DFT results

* In2 Pd9 V1 (P4/mmm, no. 123): r²SCAN highest spin moment in any atom-centred sphere 1.47 Bohr magnetons
* Br4 Cu1 Mg1 (C2/m, no. 12): HSE06 magnitude of the largest Cu magnetic moment within atomic spheres 0.61 Bohr magnetons
* Y6CuSb2 (P-62m): r2SCAN+rVV10 plasma frequency 2.21 eV, Fermi velocity v<sub>F</sub> (rms) 2.78 ×10⁵ m/s, λ × ρ<sub>0</sub> 30.6 ×10⁻¹⁶ Ω m², min. plasma freq. 1.51 eV, plasma frequency along the direction where it is highest 3.18 eV, ρ × λ (best axis) 15.0 ×10⁻¹⁶ Ω m²
* Fe5 La1 P3 (Cmcm, no. 63): r²SCAN plasma frequency 2.48 eV, Fermi velocity v<sub>F</sub> (rms) 2.54 ×10⁵ m/s, λ × ρ<sub>0</sub> 23.9 ×10⁻¹⁶ Ω m², min. plasma freq. 1.68 eV, plasma frequency along the direction where it is highest 3.33 eV, ρ × λ (best axis) 15.7 ×10⁻¹⁶ Ω m²
* Na3 O12 P3 Sc2 (Cc, no. 9): r²SCAN splitting of the top two valence bands 0.00 eV
* Bi6Ti3RuO18 (P1): r²SCAN net magnetization 0.064 T, Fermi-level spin polarization 100 %
* Ag2 F14 Mg1 Zr2 (C2/m, no. 12): HSE06 calculated band gap 2.99 eV
* F6 In1 Mg1 Mo1 (P-31c, no. 163): r2SCAN+U shifted to the HSE06 gap long-wavelength index of refraction 1.63, high-frequency dielectric constant ε<sub>∞</sub> 2.67, n(589 nm) 1.67, Δn (long-wavelength limit) 0.027, birefringence value (Δn) at λ = 589 nm 0.036, constringence 22
* La2ScPt4Zn3 (P-4m2): r²SCAN real part of the dielectric constant at a wavelength of 633 nm -3.6, imaginary part of the dielectric function at 633 nm 14
* Ir1 Rh1 Sc1 Si2 (I-4m2, no. 119): r²SCAN Si 3p orbital occupancy per atom 2.9, occupied Si 3p band centre relative to E<sub>F</sub> -4.52 eV
* V2MnRh (P4/mmm): r²SCAN ρ × λ (worst axis) 9.04 ×10⁻¹⁶ Ω m², spin polarization P of the electric current -8 %
* O3 Ra1 Se1 (P2<sub>1</sub>/m, no. 11): r2SCAN shifted to the HSE06 gap long-wavelength index of refraction 1.81, high-frequency dielectric constant ε<sub>∞</sub> 3.27, n(589 nm) 1.83, Δn (long-wavelength limit) 0.119, birefringence value (Δn) at λ = 589 nm 0.127, constringence 43